Ga2ZrI4Br2 [C2/m] by r2SCAN+rVV10 → quadrupole coupling size (Zr) 18.8 MHz, highest NQR line (Zr) 5.61 MHz, field gradient Vzz (I) -17.9 ×10²¹ V/m², field gradient's asymmetry (I) 0.24, quadrupole coupling size (I) 297 MHz, highest NQR line (I) 88.1 MHz
tetragonal PbWO4 by r2SCAN → quadrupole coupling size (O) 1.40 MHz, highest NQR line (O) 0.370 MHz
Cu2HgGeSe2S2 [Fmm2] by r2SCAN → quadrupole coupling size (Ge) 4.30 MHz, highest NQR line (Ge) 0.715 MHz, field gradient Vzz (Se) 25.6 ×10²¹ V/m², field gradient's asymmetry (Se) 0.82, field gradient Vzz (S) 11.2 ×10²¹ V/m², field gradient's asymmetry (S) 0.22
Pt9In2Ga [P4/mmm] by r2SCAN → quadrupole coupling size (Ga) 3.27 MHz, highest NQR line (Ga) 1.63 MHz
HfZrTiPd4As4 [Pm] by r2SCAN → quadrupole coupling size (Zr) 13.4 MHz, highest NQR line (Zr) 4.01 MHz, field gradient Vzz (Ti) -1.20 ×10²¹ V/m², field gradient's asymmetry (Ti) 0.46, quadrupole coupling size (Ti) 7.15 MHz, highest NQR line (Ti) 1.50 MHz
TiVNi [P4/nmm] by r2SCAN → quadrupole coupling size (V) 3.37 MHz, highest NQR line (V) 0.723 MHz, field gradient Vzz (Ni) -4.35 ×10²¹ V/m², field gradient's asymmetry (Ni) 0.02, quadrupole coupling size (Ni) 17.1 MHz, highest NQR line (Ni) 8.53 MHz
MgZrInGa [Pmmm] by r2SCAN → quadrupole coupling size (Zr) 2.36 MHz, highest NQR line (Zr) 0.682 MHz, field gradient Vzz (In) 13.5 ×10²¹ V/m², field gradient's asymmetry (In) 0.93, quadrupole coupling size (In) 253 MHz, highest NQR line (In) 39.0 MHz
CuAs2O6 [C2/c] by r2SCAN+U → quadrupole coupling size (As) 115 MHz, highest NQR line (As) 59.5 MHz
Mg2Pd2Zn3 [C2/m] by r2SCAN → quadrupole coupling size (Pd) 58.1 MHz, highest NQR line (Pd) 17.4 MHz
C13H13NOS [Pc] by r2SCAN+rVV10 → quadrupole coupling size (N) 3.78 MHz, highest NQR line (N) 3.11 MHz, field gradient Vzz (S) -27.3 ×10²¹ V/m², field gradient's asymmetry (S) 0.58, quadrupole coupling size (S) 45.9 MHz, highest NQR line (S) 24.2 MHz
Co2(AsO4)Cl [P2_1/m] by r2SCAN+U → quadrupole coupling size (Cl) 11.9 MHz, highest NQR line (Cl) 6.21 MHz
Ir3Ga2Al [P4/mmm] by r2SCAN → quadrupole coupling size (Al) 0.773 MHz, highest NQR line (Al) 0.232 MHz